DFT results

## BiSb3S8 (Cm)
HSE06+D3 results
enthalpy of mixing ΔH_mix from the C2/m end members BiS2 and SbS2: 4.355 meV per atom